non-crystalline Ga-Zn oxide of metal composition Ga:Zn = 5:1, Ga atom (neighbours O at 1.82, 1.87, 1.94, 1.95 and 2.05 Å; nearest metal Ga at 2.85 Å; 3.02 Å from the defect) at an O vacancy (charge +2; the missing O was bonded to 3 Ga; nearest metals Ga at 2.6 Å, Ga at 2.7 Å, Ga at 2.8 Å, Ga at 3.0 Å and Ga at 3.4 Å)
functional: r2SCAN
remark: not checked against measurements; a learned potential made the glass; without the cell's charged background, about 0.2 eV higher per unit of positive charge; with the core hole its sign may differ
initial-state ΔBE(Ga 1s) vs. the Ga mean in the defect-free film: -0.18 eV
Ga 1s binding energy shift in the initial-state approximation, relative to the same atom without the defect: -0.41 eV

amorphous In-Ga oxide (In:Ga = 2:1), Ga atom (neighbours O at 1.82, 1.85 and 1.86 Å; H at 1.63 Å; nearest metal Ga at 3.10 Å; 1.63 Å from the defect) at an O vacancy holding two H (charge 0; as two H on metals; the missing O was bonded to 2 In and 2 Ga; nearest metals Ga at 2.0 Å, Ga at 2.0 Å, In at 2.6 Å, In at 2.6 Å and Ga at 3.5 Å)
functional: r2SCAN
remark: not checked against measurements; a learned potential made the glass; with the core hole its sign may differ
initial-state ΔBE(Ga 1s) vs. the Ga mean in the defect-free film: 0.51 eV
Ga 1s binding energy shift in the initial-state approximation, relative to the same atom without the defect: 0.23 eV